First-principles data

DFT (r2SCAN) gives Ca3RuIn3Sn2 (P-62m) a worst-axis resistivity scaling figure of merit ρ_0 × λ of 41.5 ×10⁻¹⁶ Ω m².
DFT (r2SCAN) predicts that Ba3Pb5 (Cmcm) has a worst-axis resistivity scaling figure of merit ρ_0 × λ of 47.2 ×10⁻¹⁶ Ω m².
DFT (r2SCAN) gives Ni4ZnGa (C2/m) a worst-axis resistivity scaling figure of merit ρ_0 × λ of 9.54 ×10⁻¹⁶ Ω m².
DFT (r2SCAN) gives MgInGa6 (Pmm2) a worst-axis resistivity scaling figure of merit ρ_0 × λ of 15.4 ×10⁻¹⁶ Ω m².